First-principles data

Calculations on Y3NiSn5 (P31m) with r2SCAN+rVV10 yield a density of states within about 0.4 eV of the Fermi energy of 0.562 states/eV per atom. With HISS, we obtain for a neutral Zr-on-Ta antisite (site 2 of 2) in HfZr3Ta2N6 (Cm) (36-atom cell) a density of states within about 0.4 eV of the Fermi energy of 0.254 states/eV per atom.